Calculated properties

formula & system & functional & remark & infrared intensity per cell, sum of the two in-plane polarizations [km/mol] \\
\hline
Q³ α-cristobalite SiO2(101) surface (4.9 SiOH nm⁻²) & band of the antisymmetric deformation of CH3 bonded to C (2 modes per cell) at the reacting site after the step O-H* + Hf(MeCp)2Me(OMe) → O-Hf(MeCp)Me(OMe)* + MeCpH, 1.6 nm² cell & PBEsol & not checked against measurements; the product may have lower forms; rough, from few k-points & 17 \\